Computed values

PBE0-D3(BJ)//ωB97X-D3(BJ) run on gaseous ScH(OMe)2, name: hydridodimethoxoscandium (remark: not checked against measurements) finished: vertical ionization energy = 9.06 eV, ionization energy (adiabatic) = 8.45 eV, electron affinity at the fixed neutral geometry = 0.26 eV, EA (adiabatic) = 0.47 eV, first VDE of the corresponding monoanion = 0.63 eV
DD-RSH-CAM run on cubic STO (Pm-3m, cubic), Al on the Sr site (remark: this method missed its lab check on levels) finished: emission FWHM at 300 K for hole capture in charge state 0 = 0.75 eV
RPBE//rev-vdW-DF2 run on elementary step Ir(cyclo[CCHCHCHCH])(CH₂CHCHCH₂)(ads) → Ir(CH₂CHCHCH₂)(ads) + cyclo[CCHCHCHCH](ads) on the Ir(211) surface finished: activation barrier relative to the adsorbed reactant = 1.21 eV
harmonic transition-state theory on optB88-vdW//rev-vdW-DF2 run on reaction TiBr* → Ti* + Br* on Si-terminated C54-TiSi2(111) precovered with 8.8 Si per nm², cell cross-section 1.36 nm^2 (remark: the same calculation in rev-vdW-DF2 missed its lab check on clean surfaces' barriers) finished: log10 k_fwd (s⁻¹) at 200 °C = 1.1, log10 k_fwd (s⁻¹) at 300 °C = 3.0, log10 k_fwd (s⁻¹) at 400 °C = 4.4, log10 of the reverse rate coefficient in s⁻¹ per surface site at 300 °C, for unit coverages of the reacting species = 11.0
optB88-vdW//rev-vdW-DF2 run on splitting of chemisorbed RuF₂ into adsorbed RuF and a fluorine adatom on Al-terminated RuAl(100) (remark: the same calculation in rev-vdW-DF2 missed its lab check; the barrier may be too low, as DFT didn't follow the whole path; an earlier saddle may be higher) finished: activation barrier relative to the adsorbed reactant = 0.17 eV
ωB97M-V//ωB97X-D3(BJ) run on gaseous Si(OH)2, name: dihydroxosilicon (remark: not checked against measurements) finished: vertical ionization energy = 9.74 eV, ionization energy (adiabatic) = 9.12 eV
PBE0-D3(BJ)//ωB97X-D3(BJ) run on the gas-phase dissociative ionization e⁻ + PhOMe → C7H7O (SMILES [CH2]Oc1ccccc1) + H⁺ + 2 e⁻, parent molecule: anisole finished: thermochemical threshold E_th(0 K) = 17.61 eV
DFT (r2SCAN) run on O_i in an a-HfO₂ stack with TiN(001) electrodes on both sides, d = 1.9 Å from the electrode's outermost plane, interface 2, 8.6×10¹³ cm^-2 (remark: one site in one model; the defect moves or rebonds away from this site; includes a wider rearrangement of the stack; not checked against measurements) finished: E_f at the electrode's E_F (O₂ molecule reference) = -4.78 eV
ωB97M-V//ωB97X-D3(BJ) run on gas-phase dissociative electron attachment e⁻ + MgH(NHMe) → Mg(NHMe) + H⁻ (remark: not checked against measurements) finished: thermochemical threshold E_th(0 K) = 2.33 eV
transition-state theory on r2SCAN+rVV10 run on a-Al₂O₃ (7.2 OH/nm²), reaction O-H* + MoO2Cl2 → O-MoO2Cl* + HCl at a full inhibitor layer of pyridine (bound by pyridine → pyridine*; 0.9 per nm²), 10 Pa gas pressure, 1.11 nm² cell (remark: not checked against measurements; one patch of a glass that a learned potential made; the slab has a lower form; with estimated vibrations) finished: Arrhenius activation energy of the reaction from the adsorbed state at 400 °C = 0.83 eV, log10 of the prefactor of the reaction from the adsorbed state in s⁻¹ at 400 °C = 13.2, log k (base 10, k in s⁻¹) for the surface reaction from the adsorbed state at 400 °C = 7.0, log10 of the reactive sticking coefficient at 400 °C = 0.0
r2SCAN+rVV10 run on hydroxyl-covered MgO(111) with a starting bridging OH coverage of 13.1 nm⁻², after ligand exchange of 6.6 OH per nm² for Cl, removal of one surface atom as MgCl2(g), 0.92 nm^2 surface supercell (remark: not checked against measurements; an upper bound) finished: energy of removal at the most favourable site found, using surface ligands where any are needed = 3.66 eV
ωB97X-D3(BJ) run on product adduct in the gas-phase ligand-exchange reaction of Ni(CH₂CHCH₂)₂ with Si₂H₆ to give NiH(CH₂CHCH₂) and CH₂CHCH₂SiH₂SiH₃, S = 0 finished: order of the additional carbon-silicon bond between the two reacting species from Mayer analysis = 0.25, q_Hirshfeld (first reactant fragment) = 0.00 e
RPBE on r2SCAN+rVV10 geometries run on a shorted capacitor of polar (Pca21) Hf0.5Zr0.5O2 (001) between W(110) electrodes, 8 cation planes thick, ordered alloy, bcc W strained to fit the film, abrupt single-domain model, polarization counted from cubic fluorite, with 1/2 N added for each outermost cation at its top interface (remark: not checked against measurements; such voltages were far off in lab checks, mostly with the wrong sign) finished: built-in voltage V_bi (top minus bottom electron barrier, D = 0) = 0.06 V
r2SCAN+rVV10 run on antipolar orthorhombic (Pbca) Hf0.5Zr0.5O2 with Ti on 6.25% of the cation sites, clamped to the polar phase's (111) plane at -1% biaxial strain, in its own lowest orientation, one quasi-random Hf15Zr15Ti2O64 cell (remark: not checked against measurements) finished: pseudocubic short-axis length = 4.981 angstrom, intermediate pseudocubic lattice parameter = 5.035 angstrom, longest pseudocubic lattice constant = 5.211 angstrom
scalar-relativistic r2SCAN run on pair of neutral N and In atoms in vacuum, lowest-lying state found, unrestricted orbitals finished: twice the total spin projection (2S_z) at 1 Å = 0.00, twice the total spin projection (2S_z) at 1.1 Å = 0.00, twice the total spin projection (2S_z) at 1.2 Å = 0.00, twice the total spin projection (2S_z) at 1.3 Å = 0.00, twice the total spin projection (2S_z) at 1.4 Å = 0.00, twice the total spin projection (2S_z) at 1.5 Å = 0.00
RPBE//rev-vdW-DF2 run on cyclo[CCHCHCHCH](ads) on HfN(100), Hf/N-terminated (remark: the same calculation in rev-vdW-DF2 missed its lab check; the program warned about an electronic state) finished: E_f (vs. CH₄(g), H₂(g)) = 6.24 eV
DFT (r2SCAN) run on amorphous In-Ga-Zn oxide (In:Ga:Zn = 2:2:1), Ga atom (bonded to 4 O; 4.00 Å from the defect) at interstitial H (charge +1; as a hydroxyl; nearest metals Ga at 2.3 Å, Ga at 2.5 Å, Zn at 2.6 Å, In at 2.7 Å and Zn at 3.2 Å) (remark: such values missed their lab check; a learned potential made the glass) finished: nuclear quadrupole coupling constant C_Q of ⁷¹Ga = -11.0 MHz, quadrupolar asymmetry parameter η_Q = 0.54
r2SCAN+rVV10 run on Sr-doped m-HfO₂ (P21/c), 6.25 cat% Sr, with 3.12% compensating O vacancies, ε_xx = ε_yy = 0% referred to the polar phase's (001) plane, this phase's own lowest-energy orientation, one SQS realization, Hf₃₀Sr₂O₆₂ (remark: not checked against measurements) finished: pseudocubic short-axis length = 5.021 angstrom, intermediate pseudocubic lattice parameter = 5.258 angstrom, longest pseudocubic lattice constant = 5.291 angstrom
PBE0-D3(BJ)/SMD//B3LYP-D4 with 12 explicit outer waters run on the aqueous equilibrium [CeF3(H2O)5]⁺ + F⁻ ⇌ [CeF4(H2O)4] + H2O (remark: the same calculation in ωB97M-V/SMD missed its lab check; the method's mean absolute error on like measurements is 2.2 log units) finished: common logarithm of the equilibrium binding constant at 25 °C = 4.6
transition-state theory on r2SCAN+rVV10 run on methylated a-SiO₂ representing SiOCH, with surface densities of 2.8 nm⁻² for Si-CH₃ and 1.4 nm⁻² for OH, reaction O-H* + HfCl4 → O-HfCl3* + HCl at a full inhibitor layer of acetic acid (bound by AcOH + OH* → C2H3O2* + H2O; 0.7 per nm²), 10 Pa gas pressure, 1.45 nm² cell (remark: not checked against measurements; one patch of a glass that a learned potential made; the slab may have a lower form; with estimated vibrations) finished: Arrhenius activation energy of the reaction from the adsorbed state at 250 °C = 1.26 eV, log10 of the prefactor of the reaction from the adsorbed state in s⁻¹ at 250 °C = 13.1, log k (base 10, k in s⁻¹) for the surface reaction from the adsorbed state at 250 °C = 0.9, log10 of the backward rate constant (s⁻¹) at 250 °C = 9.9, Arrhenius activation energy for product desorption into the gas phase at 250 °C = 0.17 eV, base-10 logarithm of the Arrhenius A factor for release of the gaseous product from the surface, in s⁻¹, at 250 °C = 14.0
HSE06 ΔSCF on r2SCAN+rVV10 geometries run on bare monoclinic ZrO2(-111), Mo atom (in ClMoO2; bonded to 2 O and Cl, and to 2 O of the surface) of the adsorbed product of the step MoO2Cl2 → MoO2Cl* + Cl*, coverage 0.75 per nm² (remark: its lab check passed, but had no case like this; its calibration, in a metal, may not carry over; the product may have lower forms; less sure, as electrons probably drifted into a level that the hole pulls down; functionals disagree widely; less sure for a transition metal in a compound) finished: Mo 3d5/2 XPS binding energy referred to the vacuum level of the surface before adsorption and calibrated to a single measured peak = 238.87 eV
DFT (r2SCAN) run on amorphous In-Ga oxide (In:Ga = 1:1), Ga atom (bonded to 5 O; 3.88 Å from the defect) at an O vacancy (charge +2; the missing O was bonded to 1 In and 2 Ga; nearest metals Ga at 1.8 Å, In at 2.3 Å, Ga at 2.7 Å, Ga at 2.8 Å and In at 3.2 Å) (remark: such values missed their lab check; a learned potential made the glass; includes a lasting rearrangement of the glass) finished: nuclear quadrupole coupling constant C_Q of ⁷¹Ga = -10.8 MHz, quadrupolar asymmetry parameter η_Q = 0.69
r2SCAN-D4//PBE0-D3(BJ) run on gas-phase reaction GaMe2Ph → GaMe2 + Ph (remark: not checked against measurements) finished: BDE_298 = 336.3 kJ mol⁻¹
RPBE ΔSCF on r2SCAN+rVV10 geometries run on clean Mo(110) surface, N atom (in H6NSi3; bonded to 3 Si, and to Mo of the surface) of reacted trisilylamine (split into H7NSi3 (on Mo) and 2 × H (on Mo)), surface concentration Γ = 0.89 nm⁻² (remark: its lab check passed, but had no case like this; other products may be lower) finished: Fermi-referenced N 1s XPS binding energy calibrated to a single measured peak = 397.30 eV
harmonic transition-state theory on r2SCAN+rVV10//rev-vdW-DF2 run on Mo(NH)(PF₃)* → Mo(NH)* + PF₃* on the Mo/N-terminated β-Mo₂N(001) surface (remark: the same calculation in rev-vdW-DF2 missed its lab check on barriers; the program warned about an electronic state; an earlier saddle may be higher; no saddle was found on the path; further bonds break past the saddle) finished: log10 of the reverse rate coefficient in s⁻¹ per surface site at 300 °C, for unit coverages of the reacting species = 11.9
HSE06 on r2SCAN geometries run on amorphous In-Ga-Zn oxide (In:Ga:Zn = 1:1:4), Zn atom (bonded to 3 O; to 4 O without the defect; 3.74 Å from the defect) at interstitial H (charge -1; as a hydroxyl; nearest metals Ga at 2.5 Å, In at 2.5 Å, In at 2.6 Å, In at 2.7 Å and Zn at 2.8 Å) (remark: such values missed their lab check; a learned potential made the glass; it may ionize in a larger cell; metals trap two of the electrons, and in HSE06 such forms are almost never as stable as charge +1; includes a lasting rearrangement of the glass) finished: ⁶⁷Zn quadrupole coupling constant (C_Q) = 53.8 MHz
optB86b-vdW on r2SCAN geometries run on Ta₂N (ditantalum nitride) (P-31m, trigonal), Ag impurity, element-rich limits at μ_i = μ_i(pure element) or where a vacancy formation energy reaches zero, other compounds neglected (remark: the same calculation in r2SCAN missed its lab check) finished: equilibrium activation energy Q for diffusion via Ta vacancies in the Ta-rich limit, measured from its lowest-energy site = 6.19 eV, Q (V_Ta mechanism, equilibrium, N-rich, from the most stable site) = 4.64 eV
harmonic transition-state theory on rev-vdW-DF2 run on SiH₂F₂* -> SiH₂F* + F* on δ-Ni₂Si(100) with Ni termination, in the b < a < c setting (remark: this method missed its lab check on barriers; it probably has a faster way to split) finished: log10 k_fwd (s⁻¹) at 200 °C = 2.4, log10 k_fwd (s⁻¹) at 300 °C = 4.1, log10 k_fwd (s⁻¹) at 400 °C = 5.4, log10 of the reverse rate coefficient in s⁻¹ per surface site at 300 °C, for unit coverages of the reacting species = 7.8, log10 of the reactive sticking coefficient at 300 °C = 0.0
rev-vdW-DF2 run on Al(CH2CHCH2)Cl2 adsorbed on Al/Ni-terminated NiAl(110) finished: shortest Al–Ni bond length between adsorbate and surface = 2.33 angstrom, shortest Al(adsorbate)–Al(surface) bond length = 3.02 angstrom, shortest Cl–Al bond length between adsorbate and surface = 2.51 angstrom, maximum C–C bond distance in the adsorbate = 1.46 angstrom, d_Al–C of the adsorbed species = 2.02 angstrom, longest Al-Cl bond length in the adsorbate = 2.30 angstrom
hybrid DFT (HSE06) run on wurtzite gallium nitride (P6₃mc, hexagonal), interstitial F, charge 0, spin 1/2, about Cs symmetry, nucleus: Ga with 4 N at 1.96 to 1.97 Å, 2.63 Å from the atom with the most spin (remark: this charge is never the stable one) finished: ⁶⁹Ga quadrupole coupling constant = 4.28 MHz, electric field gradient asymmetry parameter = 0.80, integrated spin magnetization in the atom's Voronoi volume = -0.001 electrons, site-projected net spin of s character (PAW sphere) = -0.002 electrons, p-orbital spin population in the atom's PAW sphere = -0.005 electrons, d-orbital spin population in the atom's PAW sphere = 0.003 electrons
r2SCAN+rVV10 run on monoclinic HfO₂ (P21/c) alloyed with Ce at 12.5% of the metal sites, ε_xx = ε_yy = 0% referred to the polar phase's (001) plane, this phase's own lowest-energy orientation, one SQS realization, Hf₂₈Ce₄O₆₄ finished: theoretical density = 9.754 g/cc, effective polar vibrational mode frequency = 331 1/cm
hybrid DFT (HSE06) run on 4H-SiC (P63mc), interstitial Ti, 4H polytype, charge +2, spin 1, about C3v symmetry, nucleus: Si with 4 C at 1.84 to 1.97 Å and 1 Ti at 2.52 Å, 2.52 Å from the atom with the most spin, mean of 3 alike finished: integrated spin magnetization in the atom's Voronoi volume = 0.024 electrons, site-projected net spin of s character (PAW sphere) = -0.002 electrons, p-orbital spin population in the atom's PAW sphere = -0.005 electrons, d-orbital spin population in the atom's PAW sphere = 0.013 electrons